Simulation summary

NbN on 1.4 nm HfO2 and 0.8 nm SiO2, oxygen plane with 1 C and 2 N, contact plane with 3 Hf and 1 Y, second plane with 4 C by PBEsol interface lineup with HSE06 oxide band edges => effective WF 4.09 eV
TiC on 2.5 nm HfO2 and 0.7 nm SiO2, oxygen plane with 2 N, contact plane with 4 Ga by PBEsol interface line-up with HSE06 oxide band edges => effective WF 4.59 eV
ZrN gate on 1.8 nm of HfO2 over 0.82 nm of interfacial SiO2 (1 Al and 1 Y in the atomic plane of the cap) by PBEsol interface lineup with HSE06 oxide band edges => effective WF 3.41 eV
TiN/2.9 nm HfO2/0.4 nm SiO2 gate stack (cap plane: 1 Al + 1 Y, contact plane: 1 Pd + 1 Ru) by PBEsol interface line-up with HSE06 oxide band edges => effective WF 4.56 eV
HfN on 2.2 nm HfO2 and 0.5 nm SiO2, oxygen plane with 2 C and 1 N, second plane with 3 C and 1 vacant by PBEsol interface line-up with HSE06 oxide band edges => effective WF 4.08 eV